## stishovite (SiO₂) (space group P4₂/mnm, No. 136), Ge substitutional on Si, 1-in-8 replacement
MACE-MPA-0 (machine-learned potential) results
substitution energy: 3.12 eV

## Ca₂Au₂Pb (100) (space group P4/mbm, No. 127), 4.0-Å-thick slab
PBEsol+D3(BJ) results
remark: doubtful
density of states within about 0.2 eV of the Fermi level: 0.592 states/eV per atom